{"formula": "Sr2CuP2O8", "sg": "C2/m", "case": "neutral O vacancy (site 1 of 3), 26-atom cell, from the pure elements", "xc": "r2SCAN", "remark": "not the ground state", "energy of formation [eV]": 4.8}
{"formula": "Si₃CGe₂", "sg": "C222₁", "case": "neutral antisite carbon on the silicon sublattice (next to 1 C), 24-site supercell, all Δμ = 0 relative to the elemental phases", "xc": "r2SCAN", "energy of formation [eV]": 2.6}
{"formula": "LaAu4ZnAl2", "sg": "R-3m", "case": "neutral Al vacancy, 32-atom cell, from the pure elements", "xc": "r2SCAN", "remark": "doubtful", "energy of formation [eV]": 1.1}
{"formula": "Sn₂AuZr₆", "sg": "P31m", "case": "neutral vacant zirconium site (13-fold site), 27-site supercell, all Δμ = 0 relative to the elemental phases", "xc": "r2SCAN", "energy of formation [eV]": 3.1}
{"formula": "Si₄C₃Ge", "sg": "Pmc2₁", "case": "neutral vacant silicon site (next to 3 C), 32-site supercell, all Δμ = 0 relative to the elemental phases", "xc": "r2SCAN", "energy of formation [eV]": 3.7}
{"formula": "TiTe (titanium monotelluride)", "sg": "P4/nmm", "case": "neutral vacant titanium site, 32-atom simulation cell, Te-rich chemical potentials", "xc": "PET-OMAD-S (machine-learned potential)", "remark": "doubtful: it includes the strain energy of another functional's geometry", "energy of formation [eV]": 0.2}
{"formula": "PtCoW", "sg": "Imm2", "case": "neutral antisite tungsten on the cobalt sublattice, 27-site supercell, all Δμ = 0 relative to the elemental phases", "xc": "PBEsol", "energy of formation [eV]": 1.3}
{"formula": "Al₂CaS₂Se₂", "sg": "Cccm", "case": "neutral vacant selenium site, 56-site supercell, all Δμ = 0 relative to the elemental phases", "xc": "HSE06", "energy of formation [eV]": 3.6}